Computed values

Crystal & Symmetry & Case & Functional & Remark & Result \\
\hline
the gas-phase dissociative ionization e⁻ + MoO(acac) → Mo(acac) + O⁺ + 2 e⁻ & - & acac: acetylacetonato & ωB97M-V//ωB97X-D3(BJ) & not checked against measurements; a ground state's spin is unsure & thermochemical threshold energy at 0 K 20.92 eV \\
H₂O* + F* → HF* + OH* step on the (110) surface of Mo & - & - & r2SCAN+rVV10//rev-vdW-DF2 & the same calculation in rev-vdW-DF2 missed its lab check & activation barrier from the separately adsorbed reactants 0.57 eV \\
InGaZnO₄ in the amorphous state & - & O atom (of a hydroxyl; neighbours Ga at 1.96 Å (which has 5 O), Zn at 2.12 Å (4 O), In at 2.40 Å (5 O); H at 0.996 Å; 1.0 Å from the defect) at interstitial H (charge +1; as a hydroxyl; nearest metals Ga at 2.5 Å, Zn at 2.6 Å, Zn at 2.7 Å, In at 2.7 Å and Zn at 3.1 Å) & HSE06 ΔSCF on r2SCAN geometries & a learned potential made the glass; without the cell's charged background, about 0.2 eV higher per unit of positive charge & core-level O 1s binding-energy shift (relative to its element's mean in the defect-free film) 1.45 eV \\
hexagonal SiC & P6₃mc, hexagonal & Se substituting for Si at the (0001) single Shockley-type stacking fault, (3,1) in Zhdanov notation,, 4H polytype, Zhdanov numbers counted towards the Si face, charge 0, relative to its cubic site in the bulk & r2SCAN (VASP) & not checked against measurements; a lower structure may be missing & site energy (0.9 Å from the fault's middle towards the anion face, in cubic stacking) 0.136 eV; site energy (1.6 Å from the fault's middle towards the cation face, in hexagonal stacking) 0.152 eV; site energy (3.5 Å from the fault's middle towards the anion face, in cubic stacking) -0.007 eV; site energy (4.1 Å from the fault's middle towards the cation face, in hexagonal stacking) -0.070 eV; site energy (14.2 Å from the fault's middle towards the cation face, in hexagonal stacking) 0.274 eV \\
gaseous MoSF2⁻ & - & quartet, anion of: difluorosulfidomolybdenum & B2GP-PLYP-D3(BJ)//ωB97X-D3(BJ) & - & electronic energy of the doublet relative to the quartet 0.28 eV \\
β-Si₃N₄(0001) (NH₂: 6.0 nm⁻², NH: 6.0 nm⁻²) & - & band of the N-H stretch of weakly hydrogen-bonded NH bonded to two Si (one mode per cell) at the reacting site before the step N-H* + SiH3(NiPr2) → N-SiH3* + HNiPr2, 1.5 nm² cell & rev-vdW-DF2 & not checked against measurements & infrared intensity (per cell, field normal to the surface) 12 km/mol \\
F interstitial in amorphous In-Ga-Zn-O (In:Ga:Zn = 1:3:2) & - & at a site where it rests at charge -1 as a fluoride ion, with F bonded to Zn at 1.96 Å, Ga at 1.98 Å, Fermi level at the conduction band minimum, against ½F2 & HSE06 (relaxed in HSE06) & a learned potential made the glass; not checked against measurements; one site in one model & formation energy (charge -1) -3.44 eV \\
slab model of the tetragonal HfO₂ (101) surface (P42/nmc, free-standing, 5 cation layers) & - & indexed on a 3.6 × 3.6 × 5.2 Å cell, in-plane lattice relaxed, with areas as cut, bare & one-shot HSE06 on r2SCAN+rVV10 orbitals and geometries & not checked against measurements & energy of the crystal that it was cut from relative to the bulk monoclinic (P21/c) phase 155.5 meV per cation \\